Within r2SCAN+rVV10, a C atom (bonded to 2 F, and to 2 Mo of the surface) of intact adsorbed CF2 on Mo(110), with half a layer of O in threefold hollows (2×1) (coverage 0.89 per nm²) is found to have a shortest bond length C-F of 1.34 Å, a longest bond length C-F of 1.44 Å, a shortest bond length C-Mo (to the surface) of 2.11 Å, a longest bond length C-Mo (to the surface) of 2.15 Å and a height above the adsorbate-free surface's top heavy atom of 0.5 Å. A C atom (in C5HF6O2, which has no bond to the surface; bonded to 3 F and C; one of 2 alike) of reacted hexafluoroacetylacetone (enol) (split into C5HF6O2 (with no bond to the surface) and H (on N)) on NH₂/NH₃-terminated GaN(0001) (3:1, one adsorbate on each top Ga atom) (adsorption density 0.95 nm⁻²) was studied in r2SCAN+rVV10 (remark: the slab has an unscreened polarization field; other products may be lower), where its shortest bond length C-F equals 1.34 Å, its longest bond length C-F equals 1.36 Å, its bond length C-C equals 1.54 Å and its height above the adsorbate-free surface's top heavy atom equals 3.6 Å. Within r2SCAN+rVV10, a C atom (bonded to 3 F and C; one of 2 alike) of intact adsorbed hexafluoroacetylacetone (enol) on hydroxylated (0001) surface of wurtzite ZnO with 5.6 bridging OH groups per nm² (adsorption density 0.92 nm⁻²) (remark: the slab has an unscreened polarization field; a bond of the surface opens) is found to have a shortest bond length C-F of 1.34 Å, a longest bond length C-F of 1.35 Å, a bond length C-C of 1.55 Å and a height above the adsorbate-free surface's top heavy atom of 2.3 Å. Within r2SCAN+rVV10, a C atom (bonded to 2 F, and to 2 Al of the surface) of intact adsorbed CF2 on clean Al(111) surface (adsorption density 0.91 nm⁻²) (remark: at best metastable, as a reacted form is lower) is found to have a shortest bond length C-F of 1.38 Å, a longest bond length C-F of 1.39 Å, a shortest bond length C-Al (to the surface) of 2.08 Å, a longest bond length C-Al (to the surface) of 2.10 Å and a height above the adsorbate-free surface's top heavy atom of 1.7 Å. A C atom (in C2F3; bonded to 2 F and C, and to Si of the surface) of reacted hexafluorobutadiene (split into C2F3 (on N and Si), C2F2 (on N and Si) and F (on Si)) on bare β-Si₃N₄ (0001) surface (adsorption density 0.67 nm⁻²) was studied in r2SCAN+rVV10 (remark: the surface is metastable, as it has a lower form; other products may be lower), where its shortest bond length C-F equals 1.36 Å, its longest bond length C-F equals 1.37 Å, its bond length C-C equals 1.53 Å, its bond length C-Si (to the surface) equals 1.95 Å and its height above the adsorbate-free surface's top heavy atom equals 1.2 Å.